Formula, Symmetry, Theory, Harmonic average of the effective mass of holes over crystal directions [m_0], Voigt–Reuss–Hill shear modulus [GPa], Young's modulus (Voigt–Reuss–Hill average) [GPa], ν_VRH, Polycrystalline longitudinal sound velocity [km/s]
orthorhombic Ca2MgS3, Immm, WC, 0.487, 43.94, 107.6, 0.224, 6.825